We ran r2SCAN+rVV10 on KReCl<sub>6</sub> (space group F-43m) and found that its net spin moment is 0.25 μ_B/atom. We ran r2SCAN meta-GGA on RbHgRu<sub>2</sub>O<sub>8</sub> (space group C2/m) and found that its energy above the convex hull is 83 meV per atom, its cohesive energy (E<sub>coh</sub>) is 3.97 eV atom⁻¹, its density is 5.24 g/cm³ and its DFT+SOC formation energy is -0.920 eV atom⁻¹.